ZrF4(100) in the β phase, ligand transfer F* + Hacac → acac* + HF, which hands acac to a top Zr atom (originally bonded to 6 F), 1.54 nm^2 surface supercell by r²SCAN+rVV10 => O-Zr distance at the transition state (a bond that the reaction forms) 2.17 Å, H-F distance at the transition state (a bond that the reaction forms) 1.25 Å, H-O distance at the transition state (a bond that the reaction breaks) 1.12 Å, F-Zr distance at the transition state (a bond that the reaction breaks) 2.14 Å, lower bound on the transition state's imaginary frequency 587 cm-1